First-principles data

| compound | symmetry | case | functional | result |
|---|---|---|---|---|
| orthorhombic AgCu2PS4 | Pmn2_1, no. 31 | Ag-site Au, on 1 of 4 sublattice sites | r2SCAN | lattice constant a 7.600 Å; lattice constant b 6.270 Å; lattice constant c 6.183 Å; mean distance from the doped site to its 4 nearest neighbours 2.521 Å; change in volume per atom -0.266 % |
| (10-10) hexagonal Sc2CoAl3 surface | P6_3/mmc, no. 194 | 9.1 Å thin film | r2SCAN | mean distance to the nearest neighbour 2.659 Å; distance between the film's outermost nuclei 7.804 Å; shortest distance between two atoms 2.480 Å |